HSE06 gives OsSrK2O6 (I4/m) a calculated min. direct gap of 2.20 eV, a calculated SOC-corrected band gap of 2.16 eV and a calculated minimum direct band gap with spin-orbit coupling of 2.16 eV.
r2SCAN+rVV10 gives InSb3 (P4/nmm) a heat of formation of -0.03 eV/atom.
r2SCAN+rVV10 gives GaSe (C2/m) a b-axis electron effective mass of 0.22 m0, a me* (4° from c*) of 0.35 m0 and an electron effective mass at 4° from the a axis of 0.43 m0. When GaSe (phase not stated) is measured, the electron mass is 0.17 m_e (in the basal plane, direct-gap conduction band minimum).
r2SCAN+U predicts that UCs2Cl7 (C2/c) has a centre of gravity of the occupied Cl 3p states with respect to the top of the valence band of -1.87 eV.
r2SCAN gives Zn10Ag2Mg (Fmmm) a shear modulus of elasticity of 24.3 GPa, an elastic modulus (E) of 66.5 GPa, a Poisson's ratio (μ) of 0.37, a density of 7.23 g/cm³, a bulk modulus of 84.9 GPa and a universal anisotropy index (5G_V/GR + KV/KR − 6) of 2.7.
r2SCAN predicts that Hf2N (Pnnm) has an interband contribution to ε2 at 0.5 eV of 17, an interband contribution to ε2 at 0.75 eV of 22, an interband contribution to ε2 at 1 eV of 25, an interband contribution to ε2 at 1.25 eV of 22, an interband contribution to ε2 at 1.5 eV of 19 and an interband contribution to ε2 at 2 eV of 14.
r2SCAN gives Mo3VNb4 (Pmmm) a B0 of 196 GPa.
r2SCAN gives Nb4Ta5Ti4 (C2/m) a heat of formation of 0.04 eV/atom.
r2SCAN predicts that Co8Ga (I4/mmm) has a volume scaling exponent of the magnetic moment of 0.41 and a bulk modulus of 197 GPa.
r2SCAN predicts that Y2MgS4 (Pnma) has a K/μ of 2.37, a longitudinal wave velocity of 5.72 km/s, a sound velocity vT (shear mode) of 2.97 km/s, a Debye-averaged speed of sound of 3.33 km/s, a θD of 340 K and a minimum phonon thermal conductivity of 0.77 W m-1 K-1.
r2SCAN with spin–orbit coupling predicts that AuRb4I2Cl (P2/m) has an energy separation of the spin-split valence bands of 0.00 meV, a valence-band spin-splitting coefficient α of 0.00 eV Å, a conduction-band spin splitting of 0.00 meV and a CB spin-splitting coefficient α of 0.00 eV Å.
r2SCAN with spin–orbit coupling predicts that AlTe (Fmm2) has an energy separation of the spin-split valence bands of 0.00 meV, a conduction-band spin splitting of 0.00 meV and a CB spin-splitting coefficient α of 0.08 eV Å.
r2SCAN gives PtCaBa (P4/nmm) a mean atomic volume of 31.3 Å^3/atom.
r2SCAN predicts that TaHfN (C2/m) has a density of states at the Fermi energy of 0.19 per eV per atom.
r2SCAN+rVV10 gives PdAu2Sb6 (P-31m) a shear modulus of elasticity of 32.8 GPa, an elastic modulus (E) of 86.9 GPa, a Poisson's ratio (μ) of 0.33, a density of 8.94 g/cm³, a bulk modulus of 82.4 GPa and a universal anisotropy index (5G_V/GR + KV/KR − 6) of 0.47.
r2SCAN gives Ir-193 Moessbauer spectrometry of ZnIrMo (P4mm) an average isomer shift relative to Ir metal of 0.75 mm/s.
HSE06 predicts that NaPmBr4 (P2/m) (remark: 4f levels left out) has a calculated energy band gap of 4.21 eV.
r2SCAN gives NiFeP6 (C2/m) a 3d orbital population per Fe atom (occupied states) of 7.1, a normalized first moment of the occupied Fe 3d projected density of states about EF of -2.15 eV, a 3d orbital population per Ni atom (occupied states) of 8.7, a normalized first moment of the occupied Ni 3d projected density of states about EF of -3.66 eV, a 3p orbital population per P atom (occupied states) of 3.4 and a normalized first moment of the occupied P 3p projected density of states about EF of -4.66 eV.
r2SCAN gives Cu2Au4Zn (I4/mmm) an interband ε2 averaged over 800–2500 nm of 32.
r2SCAN with spin–orbit coupling predicts that C28H30N4O14S2 (P-1) has an energy separation of the spin-split valence bands of 0.00 meV, a valence-band spin-splitting coefficient α of 0.00 eV Å, a conduction-band spin splitting of 0.00 meV and a CB spin-splitting coefficient α of 0.00 eV Å.
r2SCAN shifted to the HSE06 gap predicts that Sr4SnO6 (R-3c) has a threshold energy for direct absorption of 1 per micrometer of 4.86 eV, a calculated absorption onset relative to the band gap of 0.17 eV, a threshold energy for direct absorption of 10 per micrometer of 5.71 eV, a direct optical absorption coefficient α at λ = 589 nm of 0.00 per μm and an ideal solar cell efficiency for a 0.5 μm thick absorber with direct absorption only of 0.0 %.
r2SCAN gives AlIn2Pt9 (P4/mmm) a 3p orbital population per Al atom (occupied states) of 2.1 and a normalized first moment of the occupied Al 3p projected density of states about EF of -5.03 eV.
r2SCAN gives Ga10MnLa2 (I4/mmm) a Vzz(La) of 4.69 ×10²¹ V/m², a ηQ(La) of 0.00, a magnitude of CQ(La) of 23.4 MHz, a maximum lanthanum nuclear quadrupole resonance (NQR) frequency of 5.01 MHz, a Vzz(Mn) of -4.10 ×10²¹ V/m² and a ηQ(Mn) of 0.00.
r2SCAN gives Co4CaB4 (P4_2/n) an average volume of calcium atoms by Bader partitioning of 11.7 Å^3, an average volume of cobalt atoms by Bader partitioning of 10.7 Å^3 and an average volume of boron atoms by Bader partitioning of 8.9 Å^3.
r2SCAN gives Ga3Zn4AgSr2 (P-4m2) a maximum ρλ over the transport axes of 20.5 ×10⁻¹⁶ Ω m².
r2SCAN+rVV10 gives C16H12Cu2HgI4N2S (C2/c) a Vzz(N) of -5.29 ×10²¹ V/m², a ηQ(N) of 0.24, a magnitude of CQ(N) of 2.61 MHz, a maximum nitrogen nuclear quadrupole resonance (NQR) frequency of 2.11 MHz, a Vzz(Cu) of -4.23 ×10²¹ V/m² and a ηQ(Cu) of 0.28.
r2SCAN+U+rVV10 predicts that Mn2CuKBr8 (P-3) has a Vzz(K) of -0.03 ×10²¹ V/m², a Vzz(Cu) of -0.44 ×10²¹ V/m², a ηQ(Cu) of 0.00, a magnitude of CQ(Cu) of 2.31 MHz, a maximum copper nuclear quadrupole resonance (NQR) frequency of 1.16 MHz and a Vzz(Mn) of -0.64 ×10²¹ V/m².
r2SCAN+U predicts that Cu3LaLi4F12 (Im-3) has a 2p orbital population per F atom (occupied states) of 5.7 and a normalized first moment of the occupied F 2p projected density of states about EF of -5.77 eV.
r2SCAN+U gives PbCu2Se2O6Br2 (Cmcm) an abs(m_spin) on Cu (SOC) of 0.71 μ_B.
r2SCAN gives Zn2NiCa8 (C2/m) a saturation magnetisation μ_0M_s of 0.009 T and a spin polarization ratio at the Fermi level of -2 %.
r2SCAN gives Ba2LuCu3O6 (P4/mmm) an in-plane (ab) electron effective mass of 0.68 m0 and an electron effective mass along [001] of 29 m0.
r2SCAN gives Ir5MnTi4 (P4/mmm) a N(EF) including spin-orbit coupling of 0.74 per eV per atom and a cohesive energy per atom with spin-orbit coupling (SOC) of 6.20 eV/atom.